Simulation summary

Formula; Symmetry; Method; Curie temperature [K]; Mean field temperature [K]; Curie Weiss temperature [K]; Magnon bandwidth [meV]; Spin wave stiffness [meV Å²]; Exchange stiffness [pJ/m]
TiCoPtGa; F-43m; r²SCAN; 85; 89; 89; 27; 190; 2.7